Simulation summary

Q: What does r2SCAN meta-GGA give for tetragonal Mg₃PtAu₂ in No. 123?
A: The maximum phonon energy is 38 meV.

Q: What does r2SCAN meta-GGA give for orthorhombic Nb₃SiC in No. 63?
A: The maximum phonon energy is 85 meV.

Task: estimate the r2SCAN meta-GGA result for hexagonal CaGaGe in No. 194.
Answer: maximum phonon energy 31 meV

Q: What does r2SCAN meta-GGA give for B33 HfNi in No. 63?
A: The maximum phonon energy is 30 meV.

Q: What does r2SCAN meta-GGA give for tetragonal BaMg₂InGa in No. 107?
A: The maximum phonon energy is 27 meV.

Task: estimate the PBEsol with spin–orbit coupling result for cubic HfSn in No. 198.
Answer: maximum phonon energy 24 meV

Task: estimate the PBEsol with spin–orbit coupling result for ε-tantalum nitride in No. 189.
Answer: maximum phonon energy 88 meV

Q: What does PBEsol on HSE06 bands with spin–orbit coupling give for hole transport in cubic ordered In₀.₂₅Al₀.₇₅As in No. 215?
A: The maximum phonon energy is 47 meV.

Task: estimate the r2SCAN meta-GGA result for tetragonal Ho₂Au₂In in No. 127.
Answer: maximum phonon energy 18 meV

Task: estimate the r2SCAN meta-GGA result for Hf₂TlC MAX phase.
Answer: maximum phonon energy 76 meV

Q: What does r2SCAN meta-GGA give for hexagonal LaZnSn in No. 194?
A: The maximum phonon energy is 23 meV.

Q: What does r2SCAN meta-GGA give for tetragonal Ti₂MnRh in No. 123?
A: The maximum phonon energy is 48 meV.

Q: What does PBEsol with spin–orbit coupling give for tetragonal La₃Ta₂N₆ in No. 139?
A: The maximum phonon energy is 110 meV.

Q: What does PBEsol with spin–orbit coupling give for HfTe4 in P4/mcc?
A: The maximum phonon energy is 22 meV.

Q: What does r2SCAN meta-GGA give for cubic Sc₃Zn₃N in No. 227?
A: The maximum phonon energy is 57 meV.

Task: estimate the r2SCAN meta-GGA result for cubic NiIn₂ in No. 225.
Answer: maximum phonon energy 24 meV

Task: estimate the r2SCAN meta-GGA result for ScPd5As in P4/mmm.
Answer: maximum phonon energy 32 meV

Task: estimate the r2SCAN meta-GGA result for hexagonal Ti₅Si₃O in No. 193.
Answer: maximum phonon energy 68 meV

Q: What does PBEsol with spin–orbit coupling give for tetragonal PdPt₂Zn₃ in No. 123?
A: The maximum phonon energy is 28 meV.

Task: estimate the r2SCAN meta-GGA result for tetragonal Zr₂PdCu₃In₂ in No. 115.
Answer: maximum phonon energy 27 meV

Task: estimate the r2SCAN meta-GGA result for NdTl3 in Pm-3m.
Answer: maximum phonon energy 15 meV

Task: estimate the PBEsol with spin–orbit coupling result for Heusler YAu₂In in No. 225.
Answer: maximum phonon energy 21 meV

Task: estimate the r2SCAN meta-GGA result for Y5Al3C4 in P4/mbm.
Answer: maximum phonon energy 74 meV

Task: estimate the r2SCAN meta-GGA result for Ir2NbAl in P4/mmm.
Answer: maximum phonon energy 50 meV

Q: What does r2SCAN meta-GGA give for tetragonal Nb₂Ge in No. 140?
A: The maximum phonon energy is 37 meV.

Task: estimate the PBEsol on HSE06 bands with spin–orbit coupling result for electrons in CuPN2 in I-42d.
Answer: maximum phonon energy 140 meV

Task: estimate the r2SCAN meta-GGA result for ε-Ag3Sn in Pmmn.
Answer: maximum phonon energy 19 meV

Task: estimate the PBEsol with spin–orbit coupling result for Zr5Sb3As in P63/mcm.
Answer: maximum phonon energy 34 meV

Task: estimate the PBEsol with spin–orbit coupling result for half-Heusler MgNiSb.
Answer: maximum phonon energy 34 meV

Q: What does r2SCAN meta-GGA give for cubic MgPdBi in No. 216?
A: The maximum phonon energy is 26 meV.

Task: estimate the r2SCAN meta-GGA result for orthorhombic SrAg₂Al₅ in No. 71.
Answer: maximum phonon energy 46 meV

Task: estimate the PBEsol on HSE06 bands result for free carriers (electrons) in cubic ordered InAs₀.₂₅P₀.₇₅ in No. 215.
Answer: maximum phonon energy 41 meV